crystal; case; method; remark; mean adsorption energy per N atom (N taken from gaseous NH3 minus 3/2 H2, negative if exothermic) [eV]
layer of atomic N on the Al-terminated γ-TiAl(110) surface; indices of the four-atom cell, 4.4 N atoms/nm²; RPBE on rescaled rev-vdW-DF2 geometries; the same calculation in rev-vdW-DF2 missed its lab check on pure metals; -0.45
a layer of atomic N on the Sc-terminated ScSi(010) surface; axes c < a < b, 5.2 N atoms/nm²; BEEF-vdW on rescaled rev-vdW-DF2 geometries; the same calculation in rev-vdW-DF2 missed its lab check on pure metals; -0.04